Simulation summary

According to TASK, a sheet of NiCl2 in P63mc (3 layers) has an ionization energy of 7.4 eV.
According to HISS, the (100) surface of RbAgO2 in C2/c (9.8 Å film) has an ionization energy of 7.1 eV.
At the WC level, the (100) surface of Cu2InAlTe4 in I-42m (6.1 Å film) shows an ionization energy of 4.5 eV.
At the rVV10 level, a 2D sheet of TiP2O6F2 in P-3m1 (N = 3 layers) shows an ionization energy of 8.0 eV.
At the HLE16 level, the (010) surface of KZrSe2F in P21/m (7.7 Å film) shows an ionization energy of 6.6 eV.
According to PBEsol, Mg2Nb2O7 (110) in C2/m (15.5-Å-thick slab) has an ionization energy of 7.2 eV.
According to PBEsol, BaAgInP2 (100) in C2/m (12.9-Å-thick slab) has an ionization energy of 3.6 eV.
According to r2SCAN, MgZn2Te3 (010) in Cmc2_1 (11.4-Å-thick slab) has an ionization energy of 5.5 eV.
At the r2SCAN+D4 level, CaCu2S2 (11-20) in P-3m1 (15.4-Å-thick slab) shows an ionization energy of 4.0 eV.
At the HSE12+SOC level, LaO2 (100) in Immm (11.1-Å-thick slab) shows an ionization energy of 4.7 eV.
According to HSE06+D3, a 2D sheet of TiSn3S7Se in Pm (N = 2 layers) (remark: doubtful) has an ionization energy of 6.6 eV.
According to TASK, the (001) surface of AlP in P42/mnm (7.8 Å film) has an ionization energy of 6.1 eV.
According to HSEsol, the (100) surface of K3F2Br in Immm (4.3 Å film) has an ionization energy of 6.2 eV.
At the HSE12s level, Ti2VO6 (100) in Pnnm (4.7-Å-thick slab) (remark: doubtful: this k-mesh is coarse for a metal) shows an ionization energy of 7.9 eV.
According to r2SCAN+rVV10, Ba2Nb2O7 (110) in C2/m (18.6-Å-thick slab) has an ionization energy of 6.3 eV.
At the r2SCAN level, the (11-20) surface of CuPt-ordered Ga2PAs in R3m (7.8 Å film) shows an ionization energy of 5.4 eV.
According to HSEsol, a neutral Mo-on-Te antisite (next to 1 Mo and 2 W) in a sheet of W2MoS4Te2 (27-atom cell) (remark: doubtful) has an ionization energy of 4.7 eV.
According to BLYP, Cd2SeTe (010) in Pmc2_1 (7.7-Å-thick slab) has an ionization energy of 5.0 eV.
According to HSE06, Ga3PAs2 (100) in C2 (17.8-Å-thick slab) has an ionization energy of 5.5 eV.
According to HISS, BeCN2 (100) in I-4m2 (11.8-Å-thick slab) has an ionization energy of 7.3 eV.
According to HSEsol+SOC, BaZnTiSe4 (100) in P4/nbm (12.2-Å-thick slab) has an ionization energy of 6.4 eV.
At the HSE06 level, the (010) face of Sc2Se3 (scandium sesquiselenide) in Fddd (8.0-Å-thick slab) shows an ionization energy of 5.8 eV.
According to HSE12s, the (101) face of LaNbO4 (lanthanum orthoniobate) in I4_1/a (4.9-Å-thick slab) has an ionization energy of 8.0 eV.
At the HSE06 level, the (001) face of YScO3 (yttrium orthoscandate) in Pnma (10.8-Å-thick slab) shows an ionization energy of 6.5 eV.
At the r2SCAN+D4 level, Cd5S4Se (11-20) in R-3m (3.8-Å-thick slab) shows an ionization energy of 5.5 eV.
According to r2SCAN+rVV10, the (010) surface of K2CuNbSe4 in Fddd (16.7 Å film) has an ionization energy of 4.8 eV.
At the HSE06+D3(BJ) level, a 2D sheet of ZnIn2Se4 (zinc indium selenide) in P3m1 (1L nanosheet) (remark: doubtful: the run may have ended in a false, metastable or unconverged electronic or spin state) shows an ionization energy of 6.9 eV.
According to LDA, tetragonal silver tantalate (100) (5.5-Å-thick slab) has an ionization energy of 6.4 eV.
At the HSE06 level, PbRuTeO6 (11-20) in P312 (7.9-Å-thick slab) shows an ionization energy of 6.6 eV.
Experiment gives GaS (P63/mmc) an ionisation energy of 6.5 eV. According to LDA, the (001) surface of GaS in Pnnm (10.9 Å film) has an ionization energy of 5.6 eV.
According to r2SCAN, a 2D sheet of SnGeO3 in R-3 (N = 2 layers) has an ionization energy of 5.3 eV.
At the MGGAC level, Ca2H3Br (10-10) in P-3m1 (10.0-Å-thick slab) shows an ionization energy of 3.8 eV.